| Compound | Space group | Method | Calculated minimum direct band gap [eV] |
|---|---|---|---|
| ClGaS | Pca21, orthorhombic | HSE06 | 4.53 |